According to RPBE//rev-vdW-DF2, the reaction AlH2(Cp)* → AlH2* + (Cp)* on Al/Ir-terminated IrAl(110) (remark: a bond is so stretched that an adsorbate may be little more than its pieces; the barrier may be far too high, as the path may not begin at the reactant's lowest pose) has an energy barrier for the surface reaction from the adsorbed initial state of 1.66 eV.
At the RPBE level, Al substituting for Si at the (211) twin boundary in C11b MoSi2 (one solute atom per 0.85 nm²) (remark: not checked against measurements) shows a Rice-Wang ΔW_sep per solute, no solute migration to a better surface site after cleavage (< 0 embrittling) of 0.62 eV.
According to r2SCAN+rVV10, the reaction N-H* + CoCp2 → N-Co(C5H5)* + CpH (CoCp2 = bis(cyclopentadienyl)cobalt) on amorphous Si3N4 with 4.3 NH2 and 4.3 NH per nm² (1.16 nm² cell) (remark: not checked against measurements; its edge-sharing tetrahedra may be unusually reactive; one patch of a glass that a learned potential made; the slab has a lower form) has a ΔE, separated reactants → adsorbed products of -0.21 eV and a net reaction energy with reactants and products at infinite separation and the surface annealed of 1.08 eV.
According to r2SCAN, fluorine incorporated in place of oxygen in an amorphous In-Zn-O network (In-to-Zn ratio of 1 to 2) (O site with In nearest neighbors at 2.11, 2.13, 2.26 and 2.32 Å before doping, EC − EF = 0, energies referred to ½F2 and ½O2) (remark: a learned potential made the glass; not checked against measurements; one site in one model; the ion has left its site, so it's more like an interstitial near a neutral vacancy; includes a lasting rearrangement of the glass) has an E_form, charge state -1 of 0.68 eV.